* amorphous InGaZnO4 (cooled at 270 K/ps), Zn atom (neighbours O at 1.95, 1.97 and 1.98 Å; nearest metal Zn at 2.69 Å; 1.92 Å from the defect) at an O vacancy (charge +1; the missing O was bonded to 2 In and 2 Zn; nearest metals Zn at 1.9 Å, In at 2.2 Å, In at 2.3 Å, Zn at 2.5 Å and Zn at 3.2 Å): r2SCAN (remark: a learned potential made the glass; this form is never the stable one in HSE06) net s spin on the atom (in its PAW sphere) 0.032 electrons, net p spin on the atom (in its PAW sphere) 0.032 electrons, net d spin on the atom (in its PAW sphere) 0.006 electrons